Computed values

| formula | symmetry | case | theory | result |
|---|---|---|---|---|
| magnesite (MgCO3) | R-3c, #167 | (10-14) facet | r2SCAN+rVV10 | surface energy 0.78 J/m2 |
| Magnéli phase V9O17 | - | - | r2SCAN+U | density 4.65 g/cm³; energy above competing phases 3 meV/atom |
| Ga2Al4O9 | P-3c1 | - | HSE06 | computed least direct gap 6.68 eV |
| Fe7Rh | Im-3m, #229 | - | r2SCAN | computed band gap 0.00 eV |